Simulation summary

Formula & Case & Method & Remark & Isotropic component of the aluminum-27 hyperfine interaction [MHz] & ²⁷Al dipolar hyperfine coupling b (A$_{∥}$ = a$_{iso}$ + 2b) [MHz] \\
\hline
wurtzite AlN & W-on-Al substitution (W$_{Al}$), charge 0, spin 3/2, about Cs symmetry, nucleus: Al with 4 N at 1.87 to 1.90 Å, 3.18 Å from the atom with the most spin, mean of 2 alike & r2SCAN on HSE06 geometries & the ground state is unsure; the isotropic part lacks core polarization & 13.5 & 0.92 \\